DFT results

formula, system, theory, remark, "defect-induced P 2p BE shift in the initial-state approximation (one atom, 3.0 Å from the defect center) [eV]", "defect-induced O 1s BE shift in the initial-state approximation (one atom, 3.2 Å from the defect center) [eV]", "defect-induced In 3d BE shift in the initial-state approximation (one atom, 3.2 Å from the defect center) [eV]", "defect-induced O 1s BE shift in the initial-state approximation (one atom, 3.3 Å from the defect center) [eV]", "defect-induced O 1s BE shift in the initial-state approximation (one atom, 3.6 Å from the defect center) [eV]", average initial-state In 3d BE shift due to the defect for 2 atoms 3.7 Å from its center [eV]
HfO2 on In-terminated InP(001), "interstitial H (charge +1; at the interface; nearest its centre are H at 0.0 Å, O at 1.0 Å and In at 2.6 Å) in a stack", PBEsol on HSE06 geometries, atoms' shifts narrowly missed their lab check; one small model of the interface, 0.14, 0.21, 0.14, 0.33, 0.19, 0.17